AuPt₃Sc₂Si₄ (space group P4̄m2, no. 115) | r2SCAN | spectral reflectance R(λ) at 450 nm: 46 % | spectral reflectance R(λ) at 550 nm: 45 % | spectral reflectance R(λ) at 633 nm: 44 % | spectral reflectance R(λ) at 650 nm: 44 %
Mg7SiN6 (space group Ibam) | r2SCAN | m_e*: 0.29 m_e
CeAl₂CmO₆ (space group Imm2, no. 44) | r2SCAN+U | ΔE_f: -3.6 eV/atom
Na2MnIr2S6 (space group C2/m) | r2SCAN | magnitude of the Mn spin magnetic moment with spin-orbit coupling: 3.20 μ_B